Computed values

RaAs2O6 (10-11) (#162), film thickness 3.5 Å by r²SCAN -> electron affinity 2.51 eV
In2TeSe (P-6m2), As substituting for Te, 12.5% As by HSE06+D3(BJ) (remark: doubtful) -> net spin moment of the cell 0.500 μB, largest spin moment on one atom 0.093 μB
Pb8S3Se3Te2 (#6), Vac_{Se}⁰ center (site 1 of 3), 32-atom host supercell by r²SCAN -> net spin moment of the cell 0.000 μB, largest spin moment on one atom 0.000 μB
BaAgCrTe3 (P21/m), Rb substituting for Ba, 1 in 4 by HSE06 (remark: doubtful: the moment doesn't fit the electron count, so bands are partly filled on this k-mesh) -> computed widest gap near the Fermi level 0.314 eV, computed gap between filled and empty levels 0.000 eV, net spin moment of the cell 11.5 μB, largest spin moment on one atom 3.450 μB
Nb2CN (#187), Si_{C} center, 1/8 substitution by PBEsol -> density of states within about 0.4 eV of the Fermi level 0.404 states/eV per atom
Sc3P2 (Pnma), As substituting for P (8-fold site), 12.5% As by HSE12s+SOC -> density of states within about 0.4 eV of the Fermi level 0.505 states/eV per atom
Ba2HfZrSn4O14 (C2) by WC -> hole mass (harmonic mean over directions) 1.978 m_e
copper niobate (#2), Ag_{Cu} center, 1/4 substitution by r²SCAN (remark: not the ground state) -> substitution energy 1.14 eV
TiV2N (#129) by PBEsol -> energy of formation -0.99 eV per atom
VNi5P (P4/mmm) by HSE06 -> density of states within about 0.4 eV of the Fermi level 0.280 states/eV per atom, spin polarisation near the Fermi level 43.24 %, largest spin moment on one atom 1.634 μB
Cu3Au-type Pt3In (111), film thickness 4.6 Å by HSE06 -> computed band gap 0.00 eV [experimental value: bulk Pt3In (Cu3Au type, Pm-3m): band gap = 0 eV (a metal, no gap)]
SrPt4ZnSb (#2) by SOGGA -> density of states within about 0.4 eV of the Fermi level 0.334 states/eV per atom